Calculated properties

| formula | space group | case | functional | remark | result |
|---|---|---|---|---|---|
| Sc7SbS5 | Cmcm | (130) surface | r2SCAN | on (130), with the saddle 0.47 eV below the gas | r2SCAN activation energy for NH<sub>3</sub> dissociation from the gas phase 0.00 eV |
| orthorhombic tantalum tin carbide Ta<sub>3</sub>SnC(130) slab | Cmcm, no. 63 | - | r2SCAN | on (130), with the saddle 0.16 eV below the gas | r2SCAN activation energy for NH<sub>3</sub> dissociation from the gas phase 0.00 eV |
| HfTi2P | P42/n | (110) surface | r2SCAN | on (110), with the saddle 0.61 eV below the gas | r2SCAN activation energy for NH<sub>3</sub> dissociation from the gas phase 0.00 eV |
| vanadium aluminum carbide MAX phase(10-10) slab | P6<sub>3</sub>/mmc, no. 194 | - | r2SCAN | on (10−10), next to V | r2SCAN activation energy for NH<sub>3</sub> dissociation from the gas phase 0.08 eV; E<sub>a</sub>(NH<sub>3</sub>* dissociation, r2SCAN) 1.10 eV; NH<sub>3</sub> dissociation TS energy (r2SCAN) 0.082 eV |
| Sc5SbTe4 | R-3m | (01-12) surface | r2SCAN | on (01−12), with the saddle 0.10 eV below the gas | r2SCAN activation energy for NH<sub>3</sub> dissociation from the gas phase 0.00 eV |
| orthorhombic intermetallic Ti<sub>3</sub>NbIn<sub>2</sub>(010) slab | Cmmm, no. 65 | - | r2SCAN | on the Ti2NbIn side of (010), with the saddle 0.60 eV below the gas | r2SCAN activation energy for NH<sub>3</sub> dissociation from the gas phase 0.00 eV |
| hexagonal indium zirconium nitride InZr<sub>3</sub>N<sub>2</sub>(0001) slab | P6<sub>3</sub>/mmc, no. 194 | - | r2SCAN | on the Zr side of (0001), with the saddle 0.84 eV below the gas | r2SCAN activation energy for NH<sub>3</sub> dissociation from the gas phase 0.00 eV |
| orthorhombic europium silicide Eu<sub>2</sub>Si(001) slab | Pnma, no. 62 | - | r2SCAN | on (001), with the saddle 0.13 eV below the gas | r2SCAN activation energy for NH<sub>3</sub> dissociation from the gas phase 0.00 eV |